| compound | space group | functional | remark | formation energy per atom [eV atom⁻¹] | observed |
|---|---|---|---|---|---|
| InGaSe3 | R3m, #160 | PET-OMat-S+D3(BJ) (machine-learned potential) | - | -0.52 | - |
| beta-Ge3N4 | P63/m, #176 | r²SCAN | doubtful | -0.20 | Ge3N4 (phase not stated): formation enthalpy = -68.2 kJ/mol (298 K) |
| GaInO3 | Cm, #8 | GGA-PBEsol | doubtful: it includes the strain energy of another functional's geometry | -1.68 | - |
| PtIr2PdGe2Si2 | Pm, #6 | MACE-MPA-0 (machine-learned potential) | - | -0.53 | - |